Calculated properties

[r2SCAN] HZO (Pc, #7), W–Al complex (W_Hf–Al_Zr), ferroelectric orthorhombic phase with alternating (001) planes of Hf and Zr, q = +1 (remark: such values missed their lab check, which had only other elements): initial-state Hf 4f binding-energy shift from the perfect crystal (one atom 3.1 Å from the defect's centre) = 0.29 eV, initial-state Zr 3d binding-energy shift from the perfect crystal (one atom 3.1 Å from the defect's centre) = 0.34 eV, initial-state Hf 4f binding-energy shift from the perfect crystal (one atom 5.3 Å from the defect's centre) = -0.01 eV